| formula | symmetry | case | measured | method | remark | result |
|---|---|---|---|---|---|---|
| Sr8MnGe | P4/nmm | - | - | DFT-r2SCAN | - | cell volume per atom 47.3 Å³/atom |
| LiCu2VSe4 | No. 111 | - | - | DFT-HSE06 | - | formation enthalpy -0.77 eV/atom |
| Cs7Lu3Ga4HfO16 | P-4 | - | - | r2SCANh | without LO-TO splitting | highest-frequency Γ mode without LO–TO splitting 883 1/cm |
| V2Mo2O11 | No. 1 | - | - | r2SCAN+U | without LO-TO splitting | highest-frequency Γ mode without LO–TO splitting 1022 1/cm |
| (0 0 1) Re2IrAl2 surface | No. 139 | - | - | DFT-PBEsol | - | vacuum work function 4.39 eV |
| trifluorosulfonium tetrafluoroborate | No. 159 | - | - | BSE on r2SCAN | - | linear dichroism in S K-edge XAS 2.14 Mb; Bethe-Salpeter exciton binding energy Eb of the first S 1s absorption peak 7.9 eV |
| Na2ZnSiS4 | No. 7 | - | - | an optimally tuned hybrid with spin-orbit coupling | - | calculated energy band gap 5.33 eV |
| (1 0 2) ReTcB4 surface | No. 51 | - | - | DFT-r2SCAN | - | vacuum work function 4.85 eV |
| MgAl2SiO6 | No. 146 | - | - | DFT-r2SCAN | - | formation enthalpy -3.08 eV/atom |
| alumina | No. 8 | - | Al2O3 (phase not stated): band gap 8.8 eV (approximate) | DFT-HSE06 | - | calculated energy band gap 5.32 eV |
| MgBeMn2Al4Mo3O16 | No. 156 | temperature: 300 | - | Boltzmann equation in the hybrid HSE06 | - | mode-averaged relative phonon linewidth ⟨Γ/ω⟩ (HSE06 + BTE, 300 K) 0.98 %; wave-like tunneling fraction of κL at 300 K from the Boltzmann transport equation with HSE06 3.79 % |
| Po2Te | No. 123 | - | - | G0W0@r2SCAN | - | excited-electron lifetime at 2 eV from one-shot GW 3.6 fs; G0W0 electron inelastic scattering length at 2 eV 4.4 nm; G0W0 electron inelastic scattering length at 5 eV 5.3 nm; G0W0 quasiparticle lifetime of holes 2 eV below the Fermi level 5.8 fs; hot-hole inelastic mean free path λh at 2 eV from one-shot GW 8.2 nm |
| Sr2GeMoO6 | No. 123 | - | - | r2SCAN+rVV10 | - | formation enthalpy -2.60 eV/atom |
| CaSn4Te5 | No. 87 | temperature: 300 | - | DFT-PBEsol | - | lattice thermal conductivity along the most conductive direction at 300 K from the Boltzmann transport equation with PBEsol 2.87 W/m·K; PBEsol-BTE mean phonon thermal conductivity at 300 K neglecting phonon-isotope scattering 2.31 W/m·K; four-phonon scattering fraction for heat-carrying phonons at 300 K (BTE, PBEsol) 20.7 %; thermal-conductivity-weighted median phonon mean free path Λ50 at 300 K (Boltzmann transport, PBEsol) 9.3 nm; a-axis lattice thermal conductivity at 300 K (BTE, PBEsol) 2.00 W/m·K; κL along b at 300 K (BTE, PBEsol) 2.00 W/m·K |
| Sc4P3 | No. 166 | - | - | DFT-r2SCAN | - | cell volume per atom 20.3 Å³/atom |
| B8 beryllium sulfide | - | - | - | an optimally tuned hybrid (PBE-based) | - | calculated lowest direct band gap minus fundamental band gap from the optimally tuned hybrid 2.18 eV; tuned short-range Hartree–Fock exchange fraction 26.3 %; spread of the Wannier function used for tuning 2.35 Å² |